* LiOs2B (P63/mmc): r²SCAN mass per unit volume 13.42 g/cc, cohesive energy 5.80 eV per atom, density of states at the Fermi energy 0.73 per eV per atom
* orthorhombic LiCr₂O₄ (Pmc2₁, #26): r²SCAN cell volume per atom 9 Å3/atom
* rhombohedral Na₂Pd₂Sn (R3̄m, #166): r²SCAN mass per unit volume 6.15 g/cc, energy relative to competing phases 49 meV atom⁻¹, cohesive energy 3.06 eV per atom, density of states at the Fermi energy 0.43 per eV per atom
* orthorhombic LiNbN₂ (Pnma, #62): HSE06 calculated band gap 1.9 eV
* LiMgPdSn-type FeCoRuSi: PBE calculated band gap 0.0 eV
* monoclinic NaScBr₄ (C2/c, #15): r²SCAN cell volume per atom 32 Å3/atom
* orthorhombic CuTa₂S₄ (Pmc2₁, #26): r2SCAN+rVV10 ΔHf -1.1 eV per atom
* monoclinic SnWO₄ (C2, #5): r²SCAN ΔHf -1.9 eV per atom; vs experiment: SnWO4 (phase not stated): formation enthalpy -2.009 eV/atom (298 K)
* rhombohedral MgBe₄BN₂ (R3̄m, #166): PBE cell volume per atom 8 Å3/atom
* tetragonal Rb₂LiFeCl₆ (P4/mbm, #127): r2SCAN+U+rVV10 ΔHf -1.7 eV per atom
* Zn2SiS4 (P-42m): r2SCANh calculated band gap 3.6 eV
* Lu2MnFeO6 (P21/c): r2SCAN+U (remark: the magnetic order is undecided) maximum atomic magnetic moment μ_max 3.95 μ_B, Js 0.42 T, energy of the lowest non-ferromagnetic order relative to the ferromagnetic state -73 meV per magnetic atom
* calcite-type InBO₃: r2SCANh ΔHf -2.3 eV per atom
* orthorhombic NaFeSe₂ (Pna2₁, #33): r²SCAN mass per unit volume 3.71 g/cc, energy relative to competing phases 22 meV atom⁻¹, cohesive energy 3.47 eV per atom
* Li3EuSb2 (P-3m1): r2SCAN+rVV10 bulk elastic modulus 39 GPa
* K2Se3 (Pnma): r²SCAN calculated band gap 1.1 eV